a single Cu adatom at an A step (with a square microfacet) of Mg(0001)
functional: transition-state theory on RPBE with r2SCAN+rVV10's prefactor
remark: the same calculation in r2SCAN+rVV10 missed its lab check on barriers; the adatom is metastable, as it's lower once it enters or rearranges the surface
jump rate per path parallel to the step at its foot, 25 °C: 88000 s⁻¹
jump rate per path parallel to the step at its foot, 100 °C: 3e+06 s⁻¹
jump rate per path parallel to the step at its foot, 250 °C: 1.7e+08 s⁻¹
jump rate per path parallel to the step at its foot, 400 °C: 1.5e+09 s⁻¹

a single Pd adatom at a B step (with a triangular microfacet) of Pd(111)
functional: transition-state theory on RPBE with PBEsol's prefactor
remark: the same calculation in r2SCAN+rVV10 missed its lab check on barriers; the slab's magnetism may be an artefact
jump rate per path parallel to the step at its foot, 25 °C: 430000 s⁻¹
jump rate per path parallel to the step at its foot, 100 °C: 9.5e+06 s⁻¹
jump rate per path parallel to the step at its foot, 250 °C: 3.2e+08 s⁻¹
jump rate per path parallel to the step at its foot, 400 °C: 2.3e+09 s⁻¹

a single Fe adatom at an A step (with a square microfacet) of Ru(0001)
functional: transition-state theory on RPBE with PBEsol's prefactor
remark: the same calculation in r2SCAN+rVV10 missed its lab check on barriers
jump rate per path parallel to the step at its foot, 25 °C: 81 s⁻¹
jump rate per path parallel to the step at its foot, 100 °C: 13000 s⁻¹
jump rate per path parallel to the step at its foot, 250 °C: 3.9e+06 s⁻¹
jump rate per path parallel to the step at its foot, 400 °C: 9.6e+07 s⁻¹

single Au adatom at a close-packed step of Al(100)
functional: transition-state theory on PBEsol with r2SCAN+rVV10's prefactor
remark: the same calculation in r2SCAN+rVV10 missed its lab check on barriers
jump rate per path parallel to the step at its foot, 25 °C: 1500 s⁻¹
jump rate per path parallel to the step at its foot, 100 °C: 110000 s⁻¹
jump rate per path parallel to the step at its foot, 250 °C: 1.4e+07 s⁻¹
jump rate per path parallel to the step at its foot, 400 °C: 2.1e+08 s⁻¹

single Sn adatom at a close-packed step of Au(100)
functional: transition-state theory on r2SCAN+rVV10
remark: this method missed its lab check on barriers
jump rate per path parallel to the step at its foot, 25 °C: 530000 s⁻¹
jump rate per path parallel to the step at its foot, 100 °C: 1.2e+07 s⁻¹
jump rate per path parallel to the step at its foot, 250 °C: 3.9e+08 s⁻¹
jump rate per path parallel to the step at its foot, 400 °C: 2.8e+09 s⁻¹

single Pt atom adsorbed at an A-type, square-microfaceted step of Os(0001)
functional: transition-state theory on PBEsol with r2SCAN+rVV10's prefactor
remark: the same calculation in r2SCAN+rVV10 missed its lab check on barriers
jump rate per path parallel to the step at its foot, 25 °C: 3.1e-05 s⁻¹
jump rate per path parallel to the step at its foot, 100 °C: 0.088 s⁻¹
jump rate per path parallel to the step at its foot, 250 °C: 750 s⁻¹
jump rate per path parallel to the step at its foot, 400 °C: 110000 s⁻¹

single Bi atom adsorbed at an A-type, square-microfaceted step of Rh(111)
functional: transition-state theory on PBEsol
remark: the same calculation in r2SCAN+rVV10 missed its lab check on barriers
jump rate per path parallel to the step at its foot, 25 °C: 62000 s⁻¹
jump rate per path parallel to the step at its foot, 100 °C: 2e+06 s⁻¹
jump rate per path parallel to the step at its foot, 250 °C: 1e+08 s⁻¹
jump rate per path parallel to the step at its foot, 400 °C: 9.4e+08 s⁻¹

single Bi adatom at a close-packed step of Ag(100)
functional: transition-state theory on PBEsol with r2SCAN+rVV10's prefactor
remark: the same calculation in r2SCAN+rVV10 missed its lab check on barriers
jump rate per path parallel to the step at its foot, 25 °C: 4.4e+06 s⁻¹
jump rate per path parallel to the step at its foot, 100 °C: 5.8e+07 s⁻¹
jump rate per path parallel to the step at its foot, 250 °C: 1.1e+09 s⁻¹
jump rate per path parallel to the step at its foot, 400 °C: 5.5e+09 s⁻¹

single Zn atom adsorbed at an A-type, square-microfaceted step of Co(0001)
functional: transition-state theory on RPBE
remark: the same calculation in r2SCAN+rVV10 missed its lab check on barriers
jump rate per path parallel to the step at its foot, 25 °C: 1.1e+09 s⁻¹
jump rate per path parallel to the step at its foot, 100 °C: 5.3e+09 s⁻¹
jump rate per path parallel to the step at its foot, 250 °C: 3.2e+10 s⁻¹
jump rate per path parallel to the step at its foot, 400 °C: 8.8e+10 s⁻¹

single W adatom at a close-packed step of Ir(100)
functional: transition-state theory on PBEsol with r2SCAN+rVV10's prefactor
remark: the same calculation in r2SCAN+rVV10 missed its lab check on barriers; the adatom is metastable, as it's lower once it enters or rearranges the surface
jump rate per path parallel to the step at its foot, 25 °C: 2.5e-09 s⁻¹
jump rate per path parallel to the step at its foot, 100 °C: 4.5e-05 s⁻¹
jump rate per path parallel to the step at its foot, 250 °C: 3.2 s⁻¹
jump rate per path parallel to the step at its foot, 400 °C: 1600 s⁻¹

single Ag adatom at a close-packed step of Ni(100)
functional: transition-state theory on r2SCAN+rVV10 with RPBE's prefactor
remark: this method missed its lab check on barriers
jump rate per path parallel to the step at its foot, 25 °C: 1.4e+08 s⁻¹
jump rate per path parallel to the step at its foot, 100 °C: 9.7e+08 s⁻¹
jump rate per path parallel to the step at its foot, 250 °C: 8.6e+09 s⁻¹
jump rate per path parallel to the step at its foot, 400 °C: 2.9e+10 s⁻¹

single Ru atom adsorbed at an A-type, square-microfaceted step of Re(0001)
functional: transition-state theory on PBEsol with r2SCAN+rVV10's prefactor
remark: the same calculation in r2SCAN+rVV10 missed its lab check on barriers
jump rate per path parallel to the step at its foot, 25 °C: 2.3e-08 s⁻¹
jump rate per path parallel to the step at its foot, 100 °C: 0.00030 s⁻¹
jump rate per path parallel to the step at its foot, 250 °C: 14 s⁻¹
jump rate per path parallel to the step at its foot, 400 °C: 5700 s⁻¹

one Ta adatom at the triangular-microfaceted B step of the Hf(0001) surface
functional: transition-state theory on RPBE with PBEsol's prefactor
remark: the same calculation in r2SCAN+rVV10 missed its lab check on barriers; the adatom is metastable, as it's lower once it enters or rearranges the surface
jump rate per path parallel to the step at its foot, 25 °C: 1.1e+10 s⁻¹
jump rate per path parallel to the step at its foot, 100 °C: 3.1e+10 s⁻¹

one Pd adatom at the triangular-microfaceted B step of the Zn(0001) surface
functional: transition-state theory on r2SCAN+rVV10
remark: this method missed its lab check on barriers; the adatom is metastable, as it's lower once it enters or rearranges the surface; the prefactor is assumed, and may be tenfold off; only a scale, as the barrier is under 3 kT
jump rate per path parallel to the step at its foot, 400 °C: 1.6e+11 s⁻¹